Simulation summary

We ran DFT (PBEsol) on Al3GaTe4 (space group Pm-3m) and found that its average volume per atom is 24 Å³ per atom.
We ran rVV10 on tetragonal ordered Au2Te0.5Se0.5 (space group P4mm) and found that its ΔHf is 0.0 eV atom⁻¹.
When ZrFe4Au (space group F-43m) is calculated with MACE-MPA-0 (machine-learned potential), the Hill shear modulus is 76.32 GPa, the isotropic Young's modulus in the Voigt–Reuss–Hill (VRH) scheme is 200.1 GPa, the C11 is 269.4 GPa, the C12 is 129.5 GPa, the C44 is 80.86 GPa and the VRH Poisson's ratio is 0.311.
When orthorhombic ordered Si0.5Ge0.5 (space group Fmmm) (biaxially strained by -1% in the (001) plane) is calculated with r2SCAN meta-GGA, the average volume per atom is 22 Å³ per atom.
We ran DFT (PBEsol) on monoclinic MgAs2S6 (space group C2/m) and found that its density is 3.148 g/cc, its mean nearest-neighbor separation is 2.228 Å, its a-axis lattice constant is 11.79 Å, its b-axis lattice constant is 3.660 Å, its unit cell dimension c is 9.654 Å and its β angle of the conventional unit cell is 111.8 °.
When orthorhombic Sn3Si2C3 (space group Fmm2) is calculated with r2SCAN meta-GGA, the DOS near EF (about ±0.2 eV) is 0.510 states/eV per atom.
We ran DFT (PBEsol) on tetragonal Al4Co3Ru (space group P4/mmm) and found that its DOS near EF (about ±0.2 eV) is 0.388 states/eV per atom.
When monoclinic La6P2SeS3 (space group C2) is calculated with PET-OMAD-S (machine-learned potential), the Hill shear modulus is 26.12 GPa, the isotropic Young's modulus in the Voigt–Reuss–Hill (VRH) scheme is 70.06 GPa, the highest Gamma-point phonon wavenumber of the calculated cell is 259.4 1/cm, the excess enthalpy over a mechanical mixture of Immm La3PSe2 and Immm La3PS2 is 0.696 meV/atom, the VRH Poisson's ratio is 0.341 and the vL (polycrystal) is 4.349 km/s.
When tetragonal AgEuSeF (space group P4/nmm) (uniaxial strain ∥ [110]: +3%, transverse dimensions constant) is calculated with DFT (PBEsol), the mean nearest-neighbor separation is 2.633 Å, the shortest center-to-vertex distance in the Se coordination polyhedron is 2.768 Å and the distance from selenium to the furthest atom in its first coordination sphere is 2.768 Å.
We ran DFT-LDA on tetragonal W2SrBaO8 (space group I-4) and found that its excess enthalpy over a mechanical mixture of I41/a BaWO4 and I41/a SrWO4 is 10.86 meV/atom.
We ran DFT (PBEsol) on orthorhombic Zn3Cd2S2Se3 (space group Imm2) (uniaxial [010] strain of -0.75%) (remark: doubtful) and found that its static dielectric constant is 10.
We ran HSE06 hybrid DFT on Cs2Sr2AsBi (space group P4mm) and found that its calculated energy band gap is 1.5 eV.